DFT results

| compound | symmetry | case | theory | remark | result |
|---|---|---|---|---|---|
| hexagonal NbWSe<sub>4</sub> | P-6m2 | - | PBE+D3(BJ) | - | mean density of states in a window of roughly ±0.2 eV centred on E<sub>F</sub> 0.462 states/eV per atom |
| tetragonal VSi<sub>2</sub> | I4/mmm | keeping the MoSi<sub>2</sub> lattice | GGA-PBEsol | without LO-TO splitting | highest-frequency Γ mode without LO–TO splitting 376 cm^-1 |
| CuF2 | - | sheet | RPBE+D3 | - | magnetization M 0.00 Bohr magnetons per atom |
| ZrSnS3Se | P3m1 | +0.75% uniaxial strain along [1-100] | vdW-DF | - | directional harmonic mean hole mass ⟨1/m<sub>h</sub>*⟩⁻¹ 0.319 m_0 |
| O2-LiCoO2 | - | -1.5% (0001) biaxial strain | HSE06 hybrid DFT | - | calculated min. direct gap 4.258 eV |
| MgHgS2 | R3m | -1.2% biaxial strain in the (0001) plane | HSE06@PBE | - | calculated bandgap 1.75 eV |
| monoclinic Ru<sub>2</sub>O<sub>3</sub> | C2/c | - | MACE-MPA-0 (machine-learned potential) | - | formation enthalpy -0.89 eV per atom |
| trigonal SnAuTlF<sub>6</sub> | P3m1 | - | AM05 | - | formation enthalpy -1.72 eV per atom |